Simulation summary

orthorhombic TiV₃O₈ (Immm); DFT-r2SCAN; mass density: 4.570 g/cm^3; mean NN distance: 1.915 Å; a: 5.757 Å; b: 6.427 Å; unit cell dimension c: 6.455 Å; average bond length from V to its 6 closest atoms: 1.923 Å